Computed values

crystal; system; functional; remark; result
O vacancy near the HfO₂/In-terminated InP(001) interface; 1.2 Å into the amorphous HfO2 from interface 1, the upper cation-terminated (001) face of InP against HfO2, at a site bonded to 2 Hf + 1 In, Fermi level at the VBM of InP, against O2 molecules; HSE06; "one site in one model; not checked against measurements"; "defect formation energy E_f for q = +1 3.36 eV; defect formation energy E_f for q = 0 4.37 eV"
CHCHCCHCHCC adsorbed on Al-terminated NiAl(100); -; optB88-vdW//rev-vdW-DF2; the same calculation in rev-vdW-DF2 missed its lab check; formation energy referenced to gas-phase CH₄ and H₂ 6.89 eV
Ir(CH₂CHCH₂)(CO) on Ir(100); -; optB88-vdW//rev-vdW-DF2; the same calculation in rev-vdW-DF2 missed its lab check; formation energy relative to Ir(s), CH₄(g), H₂O(g) and H₂(g) 2.61 eV
Mo(CH₂CHCH₂)₃ adsorbed on Mo(110) with an O precoverage of 9.1 nm⁻²; in-plane cell area 1.75 nm²; optB88-vdW//rev-vdW-DF2; the same calculation in rev-vdW-DF2 missed its lab check on clean surfaces; "reaction energy of formation from solid molybdenum, gaseous CH₄ and gaseous H₂ 7.38 eV; adsorption energy difference from the bare surface (positive if weaker) 1.63 eV"
Ga_Al near the Al₂O₃/In₀.₅Ga₀.₅As(001) heterointerface on the cation-terminated face; 3.3 Å into the amorphous Al2O3 from interface 2, the lower cation-terminated (001) face of In0.5Ga0.5As against Al2O3, at a site bonded to 5 O, Fermi level at the VBM of In0.5Ga0.5As, against α-Ga and fcc Al; HSE06; "one site in one model; includes a wider rearrangement of the stack; a hybrid's energy for a metal is a doubtful reference; not checked against measurements"; defect formation energy E_f for q = 0 2.33 eV
adsorbed Al(C₂H₅) on Al/Ru-terminated RuAl(110); -; optB88-vdW//rev-vdW-DF2; the same calculation in rev-vdW-DF2 missed its lab check; reaction energy of formation from solid aluminum, gaseous CH₄ and gaseous H₂ -0.31 eV
Rh(cyclo[CCHCHCHCH])(C2H4)2 adsorbed on Rh(100); -; optB88-vdW//rev-vdW-DF2; "the same calculation in rev-vdW-DF2 missed its lab check; an adsorbate's ring lies on the surface, and has nearly left its metal"; reaction energy of formation from solid rhodium, gaseous CH₄ and gaseous H₂ 6.95 eV